(0001) surface of wurtzite CoO bearing 5.7 bridging OH groups per square nanometre, representing cobalt native oxide, reaction O-H* + Hf(NMe2)4 → O-Hf(NMe2)3* + HNMe2 (Hf(NMe2)4 = tetrakis(dimethylamido)hafnium) at a full inhibitor layer of aniline (bound by aniline + OH* → C6H6N* + H2O; 3.6 per nm²), less one molecule per cell,, 1.40 nm² periodic slab model
functional: optB88-vdW//r²SCAN+rVV10
remark: not checked against measurements; other bonds change too; the reference layer relaxed to a lower form; this method nearly closes the oxide's gap
reaction energy (from the separated reactants to the adsorbed products): -1.39 eV
reaction energy (from the separated reactants to the separated products): -1.38 eV

surface reaction cyclo[CH(SiH₂)CHCHCHCH](ads) → cyclo[CH(SiH)CHCHCHCH](ads) + H(ads) on NiSi(111) with mixed Ni/Si termination
functional: r²SCAN+rVV10//rev-vdW-DF2
remark: not checked against measurements
reaction energy (each species adsorbed separately): -0.40 eV

α-AlF3(01-12) at its sixfold site, ligand transfer F* + BCl3 → Cl* + BFCl2, which hands Cl to a top Al atom (originally bonded to 6 F; already with 2 Cl in place of as many F), 1.92 nm² cell
functional: HSE06-D3(BJ)//r²SCAN+rVV10
remark: not checked against measurements; the product has a lower form
reaction energy (from the separated reactants to the separated products): 2.01 eV
desorption energy of the gaseous product: 0.48 eV

dissociation of adsorbed CH₃CH into adsorbed CH₃C and H on the Al/Ir-terminated IrAl(110) surface
functional: RPBE//rev-vdW-DF2
remark: not checked against measurements
reaction energy (each species adsorbed separately): -0.51 eV

methylated amorphous SiO2 (a model of SiOCH), with 2.8 Si-CH3 and 1.4 OH per nm², carrying the product of O-H* + Ru(PhEt)(Et-chd) → O-Ru(PhEt)(Et-chd·H)*, reaction Ru(PhEt)(Et-chd·H)* + H2 → RuH(PhEt)* + Et-chd·H2, 1.45 nm² periodic slab model
functional: rev-vdW-DF2//r²SCAN+rVV10
remark: not checked against measurements; one patch of a glass that a learned potential made; the slab may have a lower form
reaction energy (from the separated reactants to the adsorbed products): -0.92 eV
reaction energy (from the separated reactants to the separated products): 0.34 eV
desorption energy of the gaseous product: 1.26 eV

breakdown of CC(CF₃)O already adsorbed on iridium (111) into CF₃CO* and adsorbed C
functional: optB88-vdW//rev-vdW-DF2
remark: not checked against measurements
reaction energy (each species adsorbed separately): -0.13 eV

Mo(110) (clean surface), reaction Mo(CO)6 → Mo(CO)5* + CO* at a full inhibitor layer of trimethylamine (bound by NMe3 → C3H8N* + ½ H2; 3.3 per nm²), 1.54 nm² periodic slab model
functional: optB88-vdW//r²SCAN+rVV10
remark: not checked against measurements
reaction energy (from the separated reactants to the adsorbed products): -1.98 eV

otherwise H-covered Si(001)-2×1, with one As atom just under the site, reaction Cl* + H* → HCl(g) (recombinative desorption) at the two atoms of one dimer (Si-Cl and Si-H), 2.36 nm² cell
functional: rev-vdW-DF2//r²SCAN+rVV10
remark: not checked against measurements; its electronic state is in doubt
reaction energy (to the separated products): 2.02 eV
desorption energy of the gaseous product: 0.16 eV

elementary step CHCHCO* + * → CCHCO* + H* on Rh(111)
functional: RPBE//rev-vdW-DF2
remark: not checked against measurements
reaction energy (each species adsorbed separately): 0.02 eV

amorphous HfO₂ with 6.7 OH/nm², reaction [C4H9S]* + HfCp(NMe2)3 → NMe2* + [C4H9S]Hf(C5H5)(NMe2)2 (HfCp(NMe2)3 = (cyclopentadienyl)tris(dimethylamido)hafnium) at a full inhibitor layer of butanethiol (bound by BuSH + OH* → C4H9S* + H2O; 3.3 per nm²), less one molecule per cell,, 1.19 nm² periodic slab model
functional: optB88-vdW//r²SCAN+rVV10
remark: not checked against measurements; one patch of a glass that a learned potential made; the separated products may be too high
reaction energy (from the separated reactants to the separated products): 1.47 eV

porous OSG (SiCOH) with CH3/Si = 2/3 (Si₂₇C₁₈O₄₅H₅₄ cell), reaction Si-CH3 + HF → Si-F + CH4 of one molecule with one Si-CH3 bond, at one 1.84 Å bond picked for a low transition state, with the attacked Si bonded to O at 1.62, O at 1.62, O at 1.63 and C at 1.84 Å, and the leaving C to H at 1.09, H at 1.09, H at 1.10 and Si at 1.84 Å at angles of 110°, 111° and 111° to the bond
functional: PBE0-D3(BJ) on r²SCAN+rVV10 geometries
remark: the same calculation in r2SCAN+rVV10 missed its lab check on reaction energies; the glass is a bond-switching model
reaction energy (from the free gas and the empty glass, with the by-product removed to the gas, negative if favourable): -1.45 eV

SrTiO₃ (amorphous), reaction Ti-O + H2O → Ti-OH + H-O of one molecule with one Ti-O bond, average of 3 typical bonds
functional: PBE0-D3(BJ) on r²SCAN+rVV10 geometries
remark: the same calculation in r2SCAN+rVV10 missed its lab check on reaction energies; a learned potential made the glass; the search is unsure in glasses with a metal; at some sites the attacked bond doesn't fully break
reaction energy (from the free gas and the empty glass, negative if favourable): -0.17 eV

pristine TiN(100), reaction Hf(NEtMe)4 → Hf(NEtMe)3* + NEtMe* (Hf(NEtMe)4 = tetrakis(ethylmethylamido)hafnium), 1.16 nm² periodic slab model
functional: r²SCAN+rVV10
remark: not checked against measurements
reaction energy (from the separated reactants to the adsorbed products): -2.39 eV

reaction Ru(dmbd)(CO)3* → Ru(CH3C(CH)C(CH2)CH3)(CO)3* + H* on Ru/Si-terminated CsCl-type RuSi(110), dmbd: 2,3-dimethylbutadiene
functional: RPBE//rev-vdW-DF2
remark: this method puts whole depositions too far uphill
reaction energy (each species adsorbed separately): 0.08 eV

the reaction Mo(NH)Br2* → MoNBr2* + H* on Mo/N-terminated β-Mo2N(001)
functional: RPBE//rev-vdW-DF2
remark: this method puts whole depositions too far uphill
reaction energy (each species adsorbed separately): -0.31 eV

surface reaction CH₃OH* → CH₃* + OH* on the N termination of ε-phase TaN(101̄1)
functional: rev-vdW-DF2
remark: not checked against measurements
reaction energy (each species adsorbed separately): -2.12 eV

dissociation of adsorbed AlH₃ into adsorbed AlH₂ and H on the Al/Sc-terminated Al₃Sc(111) surface
functional: r²SCAN+rVV10//rev-vdW-DF2
remark: this method puts whole depositions too far uphill
reaction energy (each species adsorbed separately): -0.40 eV

dissociation of adsorbed CH₃NH₂ into adsorbed CH₃NH and H on the Co/Si-terminated CoSi₂(110) surface
functional: r²SCAN+rVV10//rev-vdW-DF2
remark: not checked against measurements
reaction energy (each species adsorbed separately): -0.50 eV

CO₂* → CO* + O* on Ru(0001) with 5.9 × 10¹⁴ O atoms/cm² present beforehand, periodic surface cell of 1.02 square nanometres
functional: optB88-vdW//rev-vdW-DF2
remark: not checked against measurements
reaction energy (each species adsorbed separately): -0.70 eV

Si(110), with one H on each top Si atom, etch step (*Si)SiF3 + HF(g) + NH3(g) → *SiH + NH3(g) + SiF4(g) (HF breaking the last Si-Si back bond, with NH3 as the proton's relay; once the site has reacted with 2 HF), 1.25 nm² cell
functional: HSE06-D3(BJ)//r²SCAN+rVV10 with a ωB97M-V cluster correction
remark: not checked against measurements; may include the relief of strain in an etched pit
reaction energy (from the separated reactants to the separated products): -2.59 eV
reaction energy (from the separated reactants to the adsorbed products, before desorption): -3.01 eV
desorption energy of both gaseous products: 0.41 eV

dissociation of adsorbed Al(C₂H₅)₃F into adsorbed Al(C₂H₅)₃ and F on the Al/Rh-terminated RhAl(110) surface
functional: optB88-vdW//rev-vdW-DF2
remark: this method puts whole depositions too far uphill; a bond is so stretched that an adsorbate may be little more than its pieces
reaction energy (each species adsorbed separately): 0.38 eV

SiHCH₃(a) → CH₃(a) + SiH(a) at the Si-terminated TaSi₂(101̄2) surface
functional: optB88-vdW//rev-vdW-DF2
remark: not checked against measurements; the surface itself rearranges
reaction energy (each species adsorbed separately): 0.21 eV

surface reaction CH₂C(O)CHCO* + O* ⟶ CHC(O)CHCO* + OH* on the Co(0001) slab
functional: RPBE//rev-vdW-DF2
remark: not checked against measurements
reaction energy (each species adsorbed separately): 0.67 eV

the reaction SiF2I* → SiF2* + I* on Si-terminated C54-TiSi2(111)
functional: optB88-vdW//rev-vdW-DF2
remark: not checked against measurements
reaction energy (each species adsorbed separately): -0.05 eV